Calculated properties

Cr at the Σ19 symmetric tilt grain boundary of bcc Mo with boundary plane (116) and tilt axis [1-10] (substituting for Mo 2.3 Å from the boundary plane, one solute atom per 0.61 nm²) was studied in r²SCAN (remark: this method missed its lab check), where its impurity segregation energy with respect to the substitutional position in bulk Mo (negative = attractive) equals -0.14 eV.